Au<sub>6</sub>ZrMg (C2/m), Ti atom occupying a Zr lattice site, sublattice concentration 1/4 | optPBE-vdW | energy of substitution: 0.75 eV
Al<sub>2</sub>ZrSc<sub>9</sub> (P4/mmm), Si atom occupying an Al lattice site, sublattice concentration 1/4 | BEEF-vdW | energy of substitution: -0.29 eV
Sn<sub>2</sub>Ga<sub>3</sub>Au<sub>8</sub> (C2/m), Zn atom occupying a Ga lattice site (8-fold site), sublattice concentration 1/6 | HSE06 | energy of substitution: 0.05 eV
monoclinic tungsten trioxide (P2<sub>1</sub>/c), Pd atom occupying a W lattice site (site 1 of 2), sublattice concentration 1/8 | LDA (remark: doubtful: it includes the strain energy of another functional's geometry) | energy of substitution: 10.96 eV
AlCuSeTe (I2<sub>1</sub>2<sub>1</sub>2<sub>1</sub>), Bi atom occupying a Se lattice site, sublattice concentration 1/8 | LDA | energy of substitution: 2.18 eV
Zn<sub>3</sub>PdSr<sub>4</sub> (Pmm2), Al atom occupying a Zn lattice site (site 3 of 3), sublattice concentration 1/12 | r2SCAN | energy of substitution: 0.07 eV
Sn<sub>4</sub>Ag<sub>11</sub>Ni (Pmm2), Au atom occupying an Ag lattice site (site 1 of 7), sublattice concentration 1/22 | r2SCAN+SOC (remark: doubtful: it includes the strain energy of another functional's geometry) | energy of substitution: -0.21 eV
Cd<sub>3</sub>Pb<sub>4</sub>SeTe<sub>6</sub> (P-1), Na atom occupying a Cd lattice site (site 2 of 2), sublattice concentration 1/6 | r2SCAN+rVV10+SOC (remark: doubtful: it includes the strain energy of another functional's geometry) | energy of substitution: -0.74 eV
FeGa3 (P42/mnm), Sc substituting for Ga (2-fold site), 1 in 24 | MACE-MPA-0 (machine-learned potential) | energy of substitution: -0.41 eV
CoZr<sub>3</sub>Si<sub>3</sub> (C2/m), Ta atom occupying a Zr lattice site (7-fold site), sublattice concentration 1/18 | r2SCAN+SOC | energy of substitution: 1.15 eV
CrFeAs (P-62m), Nb substituting for Cr, 1 in 9 | optPBE-vdW (remark: not the ground state; doubtful: it includes the strain energy of another functional's geometry) | energy of substitution: -1.13 eV
AuPdZr<sub>2</sub> (P4/mmm), Hg atom occupying an Au lattice site, sublattice concentration 1/8 | SCAN+rVV10 (remark: doubtful: it includes the strain energy of another functional's geometry) | energy of substitution: 0.82 eV
langasite-type Ca<sub>3</sub>Ga<sub>3</sub>Si<sub>2</sub>TaO<sub>14</sub>, Cl atom occupying an O lattice site (next to 1 Ga and 1 Si), sublattice concentration 1/28 | HSE06 (remark: doubtful: it includes the strain energy of another functional's geometry) | energy of substitution: 5.35 eV
PtHfSi (Pnma), Ge atom occupying a Si lattice site, sublattice concentration 1/8 | LDA (remark: doubtful: it includes the strain energy of another functional's geometry) | energy of substitution: 0.59 eV
GaInPd<sub>4</sub>Nb<sub>2</sub> (Pmmm), Li atom occupying a Pd lattice site, sublattice concentration 1/16 | r2SCAN+SOC (remark: doubtful: it includes the strain energy of another functional's geometry) | energy of substitution: 0.85 eV
Ti4IrAu (P4/mmm), Cu substituting for Ir, 1 in 4 | r2SCAN | energy of substitution: 1.86 eV